Within GGA-PBEsol, a Ruddlesden-Popper Sr5Ti4O13 supercell (2 f.u.) containing 1 La on the Sr sublattice and 1 Al on the Ti sublattice (most stable of the configurations tested, unstressed, P1 space group) (remark: not checked against measurements) is found to have a lowest non-acoustic phonon frequency at the gamma point (44-atom cell, LO-TO splitting omitted) of 26 cm^-1 and a maximum optical phonon frequency at Γ (44-atom cell, LO–TO splitting neglected) of 826 cm^-1.
perovskite BaTiO3:Na,F (1 Na_Ba + 1 F_O per 8 f.u.) (most stable of the configurations tested, unstressed, P1 space group) was studied in GGA-PBEsol (remark: not checked against measurements; functionals give different space groups), where its lowest non-acoustic phonon frequency at the gamma point (40-atom cell, LO-TO splitting omitted) equals 49 cm^-1 and its maximum optical phonon frequency at Γ (40-atom cell, LO–TO splitting neglected) equals 794 cm^-1.
Ruddlesden-Popper Sr4Ti3O10 with 1 Sr replaced by Pb per 2 formula units (fully relaxed, space group P1) was studied in GGA-PBEsol (remark: not checked against measurements), where its lowest non-acoustic phonon frequency at the gamma point (34-atom cell, LO-TO splitting omitted) equals 47 cm^-1 and its maximum optical phonon frequency at Γ (34-atom cell, LO–TO splitting neglected) equals 814 cm^-1.
Within GGA-PBEsol, Al/Mo co-substituted rutile TiO2 (2 Al and 1 Mo per 8 f.u., each replacing one Ti) (most stable of the configurations tested, unstressed, C2 space group) (remark: not checked against measurements; functionals give different space groups) is found to have a lowest non-acoustic phonon frequency at the gamma point (24-atom cell, LO-TO splitting omitted) of 34 cm^-1 and a maximum optical phonon frequency at Γ (24-atom cell, LO–TO splitting neglected) of 852 cm^-1.
an anatase TiO2 supercell of 16 formula units with 2 Y and 1 W substituting for Ti (most stable of the configurations tested, unstressed, P1 space group) was studied in GGA-PBEsol (remark: not checked against measurements), where its lowest non-acoustic phonon frequency at the gamma point (48-atom cell, LO-TO splitting omitted) equals 56 cm^-1 and its maximum optical phonon frequency at Γ (48-atom cell, LO–TO splitting neglected) equals 936 cm^-1.
perovskite CaTiO3:Na,Ta (4 Na_Ca + 4 Ta_Ti per 8 f.u.) (one special quasirandom structure, stress-free, space group P1) was studied in GGA-PBEsol (remark: not checked against measurements), where its lowest non-acoustic phonon frequency at the gamma point (40-atom cell, LO-TO splitting omitted) equals 56 cm^-1 and its maximum optical phonon frequency at Γ (40-atom cell, LO–TO splitting neglected) equals 895 cm^-1.
Within GGA-PBEsol, perovskite SrZrO3 with 1 Mg for Sr in 8 formula units (stress-free, space group Pm) (remark: not checked against measurements) is found to have a lowest non-acoustic phonon frequency at the gamma point (40-atom cell, LO-TO splitting omitted) of 72 cm^-1 and a maximum optical phonon frequency at Γ (40-atom cell, LO–TO splitting neglected) of 781 cm^-1.
Within GGA-PBEsol, rutile TiO2 with 1 Sc for Ti and 1 Sb for Ti in 16 formula units (lowest arrangement found, stress-free, space group Fmm2) (remark: not checked against measurements) is found to have a lowest non-acoustic phonon frequency at the gamma point (48-atom cell, LO-TO splitting omitted) of 30 cm^-1 and a maximum optical phonon frequency at Γ (48-atom cell, LO–TO splitting neglected) of 798 cm^-1.